DFT results

formula; space group; theory; result
Ni7AlAs2; I4/mmm; r²SCAN; "average net Bader charge per Ni atom -0.22 e; average net Bader charge per Al atom 2.01 e; average net Bader charge per As atom -0.24 e"
monoclinic C₁₃H₉ClO₄; P2₁, #4; r²SCAN+rVV10; theoretical E_g^dir 2.18 eV
rhombohedral MgSc₂SnO₆; R3, #146; r²SCAN; "energy above the convex hull 41 meV atom⁻¹; E_coh per atom 6.05 eV per atom; density 4.75 g/cm3; spin-orbit-corrected formation energy per atom -3.045 eV per atom"
CuScSnTe3; Pnma; r²SCAN+rVV10; "mean atoms-in-molecules (AIM) basin volume for Cu 15.2 Å3; mean atoms-in-molecules (AIM) basin volume for Sc 11.9 Å3; mean atoms-in-molecules (AIM) basin volume for Sn 24.7 Å3; mean atoms-in-molecules (AIM) basin volume for Te 35.6 Å3"
hexagonal AgCuGa₂O₄; P6̄m2, #187; r²SCAN; bulk modulus 167 GPa
K3CuP2S7; P21/c; r²SCAN+rVV10; "mean atoms-in-molecules (AIM) basin volume for K 21.4 Å3; mean atoms-in-molecules (AIM) basin volume for Cu 16.8 Å3; mean atoms-in-molecules (AIM) basin volume for P 10.3 Å3; mean atoms-in-molecules (AIM) basin volume for S 31.1 Å3"
monoclinic Sr₂Cu₄Zn₅; C2/m, #12; r²SCAN; V/N 19.0 A^3/atom
triclinic (C₆H₆O₂)(C₁₀H₂N₄); P1̄, #2; r²SCAN+rVV10; "shortest H–O distance 0.98 angstrom; shortest C–H distance 1.08 angstrom; shortest C–N distance 1.15 angstrom; shortest C–O distance 1.36 angstrom; C–C nearest-neighbor distance 1.39 angstrom"
tetragonal Nb₄ZnB; P4/mcc, #124; r²SCAN; "Nb 4d electron count per atom (filled states) 4.3; centre of gravity of the occupied Nb 4d states with respect to the Fermi energy -1.98 eV; Zn 3d electron count per atom (filled states) 9.9; centre of gravity of the occupied Zn 3d states with respect to the Fermi energy -7.20 eV; B 2p electron count per atom (filled states) 2.5; centre of gravity of the occupied B 2p states with respect to the Fermi energy -3.05 eV"
C34H28CoN4O10; P-1; r²SCAN+rVV10; "C 2p electron count per atom (filled states) 2.5; DOS-weighted average of E − E_VBM over occupied C 2p states -6.08 eV; O 2p electron count per atom (filled states) 4.8; DOS-weighted average of E − E_VBM over occupied O 2p states -4.47 eV"
tetragonal Pa₂MgIr₂; P4/mbm, #127; r²SCAN; "mean atoms-in-molecules (AIM) basin volume for Pa 21.3 Å3; mean atoms-in-molecules (AIM) basin volume for Mg 9.2 Å3; mean atoms-in-molecules (AIM) basin volume for Ir 26.8 Å3"
In2AlCrO6; R3; r²SCAN+U; V/N 10.6 A^3/atom
tetragonal Sc₅Zn₂Te; I4/mcm, #140; r²SCAN; net magnetic moment μ 0.18 μB per atom
La2Mn2Si2C; C2/m; r²SCAN; bulk modulus 76 GPa
Hg2(HF2)F4; C2/m; r²SCAN; "average net Bader charge per Hg atom 1.53 e; average net Bader charge per H atom 0.74 e; average net Bader charge per F atom -0.63 e"
monoclinic SrPd₂Al₈; C2/m, #12; r²SCAN; "C44 64.0 GPa; C55 48.9 GPa; C66 45.1 GPa; C15 7.3 GPa; C25 -16.8 GPa; C35 -1.8 GPa"